Q: What does DD-RSH-CAM give for Sn on In's site in bixbyite In2O3 (space group Ia-3) (on the 8a site with 6 O neighbours at a mean 2.18 Å) (remark: a further charge may be stable; this method missed its lab check)?
A: The max. stable charge state q is 1 e and the minimum stable charge state is 0.00 e.

Task: estimate the r2SCAN with HSE06 band edges result for Mg(Al) in ordered In₀.₁₂₅Al₀.₈₇₅N (space group Cm, no. 8) (alloy with ordered site occupancy, 2a crystallographic site with 4 adjacent nitrogen atoms, 1.91 Å away on average) (remark: a further charge may be stable; this method missed its lab check).
Answer: max. stable charge state q 0.00 e and minimum stable charge state -1 e

Q: What does r2SCAN with HSE06 band edges give for Hf(Ga) in β-gallium sesquioxide (space group C2/m, no. 12) (4i lattice site, nearest-neighbour shell of 6 O atoms, mean separation 2.00 Å) (remark: a further charge may be stable; this method missed its lab check)?
A: The max. stable charge state q is 1 e and the minimum stable charge state is 0.00 e.

Task: estimate the HSE06 result for In on Ta's site in B-Ta2O5 (space group C2/c) (remark: a further charge may be stable).
Answer: max. stable charge state q 0.00 e and minimum stable charge state -2 e

Q: What does r2SCAN with HSE06 band edges give for Bᵢ in quartz-type germanium(IV) oxide (remark: a lower state may be missing)?
A: The max. stable charge state q is 3 e and the minimum stable charge state is -1 e.

Task: estimate the r2SCAN with HSE06 band edges result for F(O) in hexagonal lanthanum sesquioxide (site 1a, local environment La: 6, O: 6, mean bond length at the site 2.94 Å) (remark: a lower state may be missing; a further charge may be stable; this method missed its lab check).
Answer: max. stable charge state q 1 e

Task: estimate the DD-RSH-CAM result for Au(Zr) in ordered Hf₀.₅Zr₀.₅O₂ (space group Cmmm, no. 65) (remark: a further charge may be stable).
Answer: max. stable charge state q 1 e and minimum stable charge state -3 e

Q: What does DD-RSH-CAM give for Er on C's site in C (space group Fd-3m) (remark: this method missed its lab check)?
A: The max. stable charge state q is 2 e and the minimum stable charge state is -1 e.

Task: estimate the r2SCAN+rVV10 with HSE06 band edges result for interstitial H in AlSb (space group F-43m).
Answer: max. stable charge state q 1 e and minimum stable charge state -1 e

Task: estimate the r2SCAN with HSE06 band edges result for interstitial Ni in Pb2ZrTiO6 (space group R3m) (remark: a lower state may be missing; a further charge may be stable).
Answer: max. stable charge state q 4 e and minimum stable charge state 0.00 e

Q: What does DD-RSH-CAM give for Ge(As) in α-diarsenic tritelluride (4i lattice site, nearest-neighbour shell of 6 Te atoms, mean separation 2.87 Å) (remark: a charge may not be stable; this method missed its lab check)?
A: The max. stable charge state q is 1 e.

Task: estimate the r2SCAN with HSE06 band edges result for Asᵢ in B-diniobium pentoxide (space group C2/c, no. 15) (remark: a lower state may be missing; a further charge may be stable).
Answer: max. stable charge state q 5 e and minimum stable charge state -1 e

Task: estimate the r2SCAN with HSE06 band edges result for As(Y) in rhombohedral yttrium oxide fluoride (space group R3̄m, no. 166).
Answer: max. stable charge state q 2 e and minimum stable charge state -2 e

Q: What does HSE06 give for Nᵢ in zirconium(IV) oxide (space group Pca2₁, no. 29) (remark: a lower state may be missing; a further charge may be stable; this method missed its lab check)?
A: The max. stable charge state q is 3 e and the minimum stable charge state is -3 e.

Task: estimate the DD-RSH-CAM result for Hf on Pb's site in tetragonal PbTiO3 (space group P4mm) (remark: a further charge may be stable).
Answer: max. stable charge state q 2 e and minimum stable charge state 0.00 e

Task: estimate the r2SCAN with HSE06 band edges result for interstitial F in MgO (space group Fm-3m) (remark: a lower state may be missing; the guest may have taken a host atom's site; a further charge may be stable).
Answer: max. stable charge state q 1 e

Q: What does r2SCAN with HSE06 band edges give for Ag(Al) in alpha-aluminum(III) oxide?
A: The max. stable charge state q is 2 e and the minimum stable charge state is -2 e.

Task: estimate the DD-RSH-CAM result for Sc(Ca) in calcium difluoride (space group Fm3̄m, no. 225) (remark: this method missed its lab check).
Answer: max. stable charge state q 1 e and minimum stable charge state -3 e

Task: estimate the DD-RSH-CAM result for Fᵢ in GeAsSe (space group Pnna, no. 52) (remark: a lower state may be missing; this method missed its lab check).
Answer: max. stable charge state q 1 e and minimum stable charge state -1 e

Q: What does DD-RSH-CAM give for La(Ta) in ferroelectric lithium metatantalate (remark: a further charge may be stable)?
A: The max. stable charge state q is 4 e and the minimum stable charge state is -2 e.

Q: What does r2SCAN with HSE06 band edges give for Asᵢ in α-trisilicon tetranitride (space group P31c, no. 159) (remark: a lower state may be missing; a further charge may be stable)?
A: The max. stable charge state q is 3 e and the minimum stable charge state is -3 e.

Task: estimate the r2SCAN+rVV10 with HSE06 band edges result for Cᵢ in 2H-molybdenum(IV) telluride (remark: a lower state may be missing).
Answer: max. stable charge state q 2 e and minimum stable charge state 0.00 e

Task: estimate the DD-RSH-CAM result for interstitial Na in 4H-SiC (space group P63mc) (remark: a lower state may be missing; this method missed its lab check).
Answer: max. stable charge state q 1 e and minimum stable charge state 0.00 e

Q: What does DD-RSH-CAM give for Znᵢ in 1T-hafnium(IV) sulfide (remark: a further charge may be stable; a lower state may be missing; this method missed its lab check)?
A: The max. stable charge state q is 2 e and the minimum stable charge state is 0.00 e.

Q: What does DD-RSH-CAM give for Fᵢ in tellurobismuthite (dibismuth tritelluride) (remark: a lower state may be missing; this method missed its lab check)?
A: The max. stable charge state q is 1 e and the minimum stable charge state is -1 e.

Q: What does r2SCAN with HSE06 band edges give for Y(Zn) in IGZO (space group R3m, no. 160) (remark: a further charge may be stable; this method missed its lab check)?
A: The max. stable charge state q is 1 e and the minimum stable charge state is 0.00 e.

Q: What does DD-RSH-CAM give for vanadium replacing Ga in gallium mononitride (remark: a further charge may be stable; this method missed its lab check)?
A: The max. stable charge state q is 2 e and the minimum stable charge state is 0.00 e.

Q: What does DD-RSH-CAM give for Ga(Ti) in tetragonal barium metatitanate (remark: the perfect host is probably unstable at 0 K; a further charge may be stable; this method missed its lab check)?
A: The max. stable charge state q is 1 e and the minimum stable charge state is -1 e.

Task: estimate the HSE06 result for H on N's site in h-BN (space group P63/mmc).
Answer: max. stable charge state q 2 e and minimum stable charge state -1 e

Task: estimate the HSE06 result for Siᵢ in ordered In₀.₇₅Al₀.₂₅As (space group P4̄3m, no. 215) (ordered phase of the alloy) (remark: a charge may not be stable; a lower state may be missing; the guest may have taken a host atom's site; this method missed its lab check).
Answer: max. stable charge state q 4 e

Task: estimate the HSE06 result for Kᵢ in 2H-moly disulfide (space group P6₃/mmc, no. 194) (remark: a lower state may be missing; this method missed its lab check).
Answer: max. stable charge state q 1 e and minimum stable charge state 0.00 e

Task: estimate the DD-RSH-CAM result for Al(Zn) in dizinc stannate (space group P4₁22, no. 91) (at the 4a Wyckoff position with 6 O nearest neighbours, average distance 2.13 Å) (remark: a further charge may be stable; this method missed its lab check).
Answer: max. stable charge state q 1 e and minimum stable charge state 0.00 e